r2SCAN shifted to the HSE06 gap run on Zn4O3S (I-42m) finished: long-wavelength refractive index = 2.10, optical dielectric constant = 4.42, real refractive index (589 nm) = 2.24, long-wavelength refractive-index anisotropy = 0.026, double refraction for 589 nm light = 0.049, E_onset (direct absorption, α = 1/μm) = 2.36 eV
r2SCAN shifted to the HSE06 gap run on Wadsley–Roth Nb9VO25 finished: long-wavelength refractive index = 2.22, optical dielectric constant = 4.92, real refractive index (589 nm) = 2.31, long-wavelength refractive-index anisotropy = 0.052, double refraction for 589 nm light = 0.057, Abbe value = 19
r2SCAN shifted to the HSE06 gap run on hexagonal CaMg2Al6O12 (No. 174) finished: long-wavelength refractive index = 1.73, optical dielectric constant = 2.99, real refractive index (589 nm) = 1.74, long-wavelength refractive-index anisotropy = 0.012, double refraction for 589 nm light = 0.014, Abbe value = 78
r2SCAN+rVV10 shifted to the HSE06 gap run on monoclinic MoOF4 (No. 14) finished: long-wavelength refractive index = 1.73, optical dielectric constant = 2.98, real refractive index (589 nm) = 1.76, long-wavelength refractive-index anisotropy = 0.054, double refraction for 589 nm light = 0.057, Abbe value = 36
r2SCAN shifted to the HSE06 gap run on BaO6H4 (P1) finished: long-wavelength refractive index = 1.61, optical dielectric constant = 2.59, real refractive index (589 nm) = 1.62, long-wavelength refractive-index anisotropy = 0.069, double refraction for 589 nm light = 0.073, Abbe value = 64
r2SCAN shifted to the HSE06 gap run on tetragonal Sc2WO6 (No. 136) finished: long-wavelength refractive index = 2.20, optical dielectric constant = 4.83, real refractive index (589 nm) = 2.27, long-wavelength refractive-index anisotropy = 0.087, double refraction for 589 nm light = 0.088, Abbe value = 22
r2SCAN+rVV10 shifted to the HSE06 gap run on monoclinic Rb3LiCe2Se6 (No. 12) finished: long-wavelength refractive index = 2.39, optical dielectric constant = 5.71, real refractive index (589 nm) = 3.00, long-wavelength refractive-index anisotropy = 0.224, double refraction for 589 nm light = 0.685, E_onset (direct absorption, α = 1/μm) = 2.17 eV
r2SCAN+rVV10 shifted to the HSE06 gap run on triclinic C11H12ClN3O (No. 2) finished: long-wavelength refractive index = 1.88, optical dielectric constant = 3.52, real refractive index (589 nm) = 1.97, long-wavelength refractive-index anisotropy = 0.535, double refraction for 589 nm light = 0.653, Abbe value = 11
r2SCAN shifted to the HSE06 gap run on cubic K2UZrO6 (No. 225) finished: long-wavelength refractive index = 2.02, optical dielectric constant = 4.10, real refractive index (589 nm) = 2.08, Abbe value = 24, E_onset (direct absorption, α = 1/μm) = 4.45 eV, calculated absorption threshold measured from the band-gap energy = 0.58 eV
r2SCAN shifted to the HSE06 gap run on orthorhombic LaZn3As3 (No. 62) finished: long-wavelength refractive index = 3.88, optical dielectric constant = 15.0, real refractive index (589 nm) = 4.68, long-wavelength refractive-index anisotropy = 0.171, double refraction for 589 nm light = 0.398, E_onset (direct absorption, α = 1/μm) = 0.97 eV
r2SCAN+rVV10 shifted to the HSE06 gap run on triclinic C12H16BrNO3 (No. 2) finished: long-wavelength refractive index = 1.68, optical dielectric constant = 2.82, real refractive index (589 nm) = 1.70, long-wavelength refractive-index anisotropy = 0.221, double refraction for 589 nm light = 0.245, Abbe value = 40
r2SCAN shifted to the HSE06 gap run on Cs7Ca4(N3)15 (P-1) finished: long-wavelength refractive index = 1.78, optical dielectric constant = 3.17, real refractive index (589 nm) = 1.82, long-wavelength refractive-index anisotropy = 0.415, double refraction for 589 nm light = 0.455, Abbe value = 26
r2SCAN shifted to the HSE06 gap run on orthorhombic AgCu2F8 (No. 23) finished: long-wavelength refractive index = 2.06, optical dielectric constant = 4.25, real refractive index (589 nm) = 2.54, long-wavelength refractive-index anisotropy = 0.398, double refraction for 589 nm light = 0.941, E_onset (direct absorption, α = 1/μm) = 2.21 eV
r2SCAN shifted to the HSE06 gap run on BaY(PO4)2 (C2/m) finished: long-wavelength refractive index = 1.84, optical dielectric constant = 3.38, real refractive index (589 nm) = 2.68, long-wavelength refractive-index anisotropy = 0.575, double refraction for 589 nm light = 2.298, E_onset (direct absorption, α = 1/μm) = 2.11 eV
r2SCAN shifted to the HSE06 gap run on orthorhombic In2W3O12 finished: long-wavelength refractive index = 1.74, optical dielectric constant = 3.03, real refractive index (589 nm) = 1.77, long-wavelength refractive-index anisotropy = 0.007, double refraction for 589 nm light = 0.007, Abbe value = 39
r2SCAN shifted to the HSE06 gap run on BaCa(O2)2 (P-1) finished: long-wavelength refractive index = 1.77, optical dielectric constant = 3.14, real refractive index (589 nm) = 1.80, long-wavelength refractive-index anisotropy = 0.146, double refraction for 589 nm light = 0.156, Abbe value = 44
r2SCAN shifted to the HSE06 gap run on cubic CoAl2S4 (No. 227) finished: long-wavelength refractive index = 2.46, optical dielectric constant = 6.03, real refractive index (589 nm) = 2.60, E_onset (direct absorption, α = 1/μm) = 2.89 eV, calculated absorption threshold measured from the band-gap energy = 0.52 eV, E_onset (direct absorption, α = 10/μm) = 3.11 eV
r2SCAN shifted to the HSE06 gap run on tetragonal EuBiV2O8 (No. 119) finished: long-wavelength refractive index = 2.07, optical dielectric constant = 4.30, real refractive index (589 nm) = 2.14, long-wavelength refractive-index anisotropy = 0.221, double refraction for 589 nm light = 0.273, Abbe value = 15
r2SCAN shifted to the HSE06 gap run on cubic Ca4Mg4Ru3H22 (No. 215) finished: long-wavelength refractive index = 2.06, optical dielectric constant = 4.26, real refractive index (589 nm) = 2.12, Abbe value = 27, E_onset (direct absorption, α = 1/μm) = 4.30 eV, calculated absorption threshold measured from the band-gap energy = 0.41 eV
r2SCAN shifted to the HSE06 gap run on orthorhombic KNb3O6(TeO3)2 (No. 57) finished: long-wavelength refractive index = 2.09, optical dielectric constant = 4.38, real refractive index (589 nm) = 2.16, long-wavelength refractive-index anisotropy = 0.104, double refraction for 589 nm light = 0.118, Abbe value = 23
r2SCAN+rVV10 shifted to the HSE06 gap run on orthorhombic HoSCl (No. 59) finished: long-wavelength refractive index = 2.09, optical dielectric constant = 4.38, real refractive index (589 nm) = 2.17, long-wavelength refractive-index anisotropy = 0.176, double refraction for 589 nm light = 0.220, Abbe value = 20
r2SCAN shifted to the HSE06 gap run on MgGa2F6 (C2/c) finished: long-wavelength refractive index = 1.50, optical dielectric constant = 2.24, real refractive index (589 nm) = 1.51, long-wavelength refractive-index anisotropy = 0.028, double refraction for 589 nm light = 0.034, Abbe value = 40
r2SCAN+U+rVV10 shifted to the HSE06 gap run on triclinic RbTiBr3 (No. 2) finished: long-wavelength refractive index = 1.84, optical dielectric constant = 3.40, real refractive index (589 nm) = 1.89, long-wavelength refractive-index anisotropy = 0.062, double refraction for 589 nm light = 0.078, E_onset (direct absorption, α = 1/μm) = 3.67 eV
r2SCAN shifted to the HSE06 gap + SOC run on Na6SrI8 (Fm-3m) finished: long-wavelength refractive index = 1.86, optical dielectric constant = 3.46, real refractive index (589 nm) = 1.91, Abbe value = 24, E_onset (direct absorption, α = 1/μm) = 4.48 eV, calculated absorption threshold measured from the band-gap energy = 0.03 eV
r2SCAN shifted to the HSE06 gap run on Cd2V2O7 (C2/m) finished: long-wavelength refractive index = 2.07, optical dielectric constant = 4.27, real refractive index (589 nm) = 2.14, long-wavelength refractive-index anisotropy = 0.096, double refraction for 589 nm light = 0.100, Abbe value = 20
r2SCAN shifted to the HSE06 gap run on hexagonal RaYbSi4N7 (No. 186) finished: long-wavelength refractive index = 2.04, optical dielectric constant = 4.17, real refractive index (589 nm) = 2.08, long-wavelength refractive-index anisotropy = 0.019, double refraction for 589 nm light = 0.024, Abbe value = 37
r2SCAN+rVV10 shifted to the HSE06 gap run on PtP2S6 (C2) finished: long-wavelength refractive index = 2.97, optical dielectric constant = 8.81, real refractive index (589 nm) = 3.78, long-wavelength refractive-index anisotropy = 0.465, double refraction for 589 nm light = 0.879, E_onset (direct absorption, α = 1/μm) = 2.16 eV
r2SCAN+rVV10 shifted to the HSE06 gap run on monoclinic C12H7FeNO3S3 (No. 4) finished: long-wavelength refractive index = 2.16, optical dielectric constant = 4.65, long-wavelength refractive-index anisotropy = 0.733, double refraction for 589 nm light = 2.140, E_onset (direct absorption, α = 1/μm) = 1.58 eV, calculated absorption threshold measured from the band-gap energy = 0.09 eV
r2SCAN shifted to the HSE06 gap run on triclinic Cu4OF6 (No. 1) finished: long-wavelength refractive index = 1.72, optical dielectric constant = 2.97, real refractive index (589 nm) = 1.76, long-wavelength refractive-index anisotropy = 0.117, double refraction for 589 nm light = 0.133, Abbe value = 25
r2SCAN shifted to the HSE06 gap run on rhombohedral LiNO3 (No. 167) finished: long-wavelength refractive index = 1.68, optical dielectric constant = 2.81, real refractive index (589 nm) = 1.70, long-wavelength refractive-index anisotropy = 0.369, double refraction for 589 nm light = 0.395, Abbe value = 39; vs measured: refractive index = 1.435 (at 589 nm, along c)
r2SCAN+U+rVV10 shifted to the HSE06 gap run on monoclinic Tl2Mn3Cl8 (No. 12) finished: long-wavelength refractive index = 1.85, optical dielectric constant = 3.42, real refractive index (589 nm) = 1.89, long-wavelength refractive-index anisotropy = 0.051, double refraction for 589 nm light = 0.058, Abbe value = 29
r2SCAN shifted to the HSE06 gap run on tetragonal Ta2Co2GaSb (No. 122) finished: long-wavelength refractive index = 4.30, optical dielectric constant = 18.5, real refractive index (589 nm) = 5.73, long-wavelength refractive-index anisotropy = 0.005, double refraction for 589 nm light = 0.027, E_onset (direct absorption, α = 1/μm) = 1.79 eV